Computed values

Calculations on Pt3NiSe8 (platinum nickel selenide) (#166) with r²SCAN+rVV10 yield a lattice constant a of 7.296 Å and a lattice constant c of 17.08 Å.